Computed values

| formula | space group | system | theory | bulk modulus B_0 [GPa] |
|---|---|---|---|---|
| Heusler ScCu₂In | - | - | DFT-PBEsol | 115 |
| TiAu2In | Fm-3m | - | DFT-PBEsol | 144 |
| MgZn2Se2Te | P3m1 | - | PET-OMAD-S (machine-learned potential) | 51 |
| tetragonal Zn₂SSe | P4̄m2 | -3% (001) biaxial strain | DFT-PBEsol | 81 |